First-principles data

crystal & space group & case & theory & result & lab value \\
\hline
Ti9C6Sb2Cl4 & C2/m & - & r²SCAN & volume 14.5 Å3/atom & - \\
B5C2N5 & P2/c & - & HSE06 & calculated minimum vertical gap between the valence and conduction bands 2.35 eV & - \\
Li7TlCo8C32O32 (01-12) surface & R3m & no spin & r²SCAN & surface energy per unit area 0.16 J/m² & - \\
K2ZnCoO4 & Pc & - & r²SCAN & net magnetic moment μ 0.00 μ_B/atom & - \\
Hf2TiMo3C6 & P6_3/mcm & - & r²SCAN & crystal density 9.77 g cm⁻³; ΔE vs. competing phases 15 meV atom⁻¹; cohesive energy E_c 7.29 eV/atom; electronic DOS g(E_F) 0.04 per eV per atom & - \\
CdInAsTe & Pmc2_1 & - & r2SCAN+rVV10 & net magnetic moment μ 0.00 μ_B/atom & - \\
CsTi2Bi2O & P4/mmm & - & r2SCAN+rVV10 & E_f -1.27 eV/atom & - \\
GeSeS & C2/c & - & r2SCAN+D4 & crystal density 3.89 g cm⁻³; ΔE vs. competing phases 6 meV atom⁻¹ & GeSeS (β): density = 3.6 g/cm³ (phase obtained by shock compression) \\
WMn3B4 & Pm & - & r²SCAN & K_0 255 GPa & - \\
TaVC2 & I4_1/amd & - & r²SCAN & crystal density 10.38 g cm⁻³; ΔE vs. competing phases 66 meV atom⁻¹; cohesive energy E_c 7.52 eV/atom; electronic DOS g(E_F) 0.40 per eV per atom & - \\
BaScGe & P4/nmm & - & r²SCAN & E_f -0.71 eV/atom & - \\
Li2CN2 & I4/mmm & - & HSE06 & calculated E_g 4.89 eV & - \\
ordered Sn0.025Ge0.625Si0.35 & P-4 & - & r²SCAN & ionisation energy of a hydrogen-like donor 7.8 meV; a_B* of a hydrogen-like donor 65.3 Å; static relative permittivity ε_r screening a point charge 14.2 & - \\
Cu6Mg3Zn4Al4Se16 & P1 & - & r²SCAN & net magnetic moment μ 0.00 μ_B/atom & - \\
ZnAl2ZrN4 & Pc & - & r²SCAN & volume 11.9 Å3/atom & - \\
LiY2CuSe4 & P2/m & - & r²SCAN & volume 23.2 Å3/atom & - \\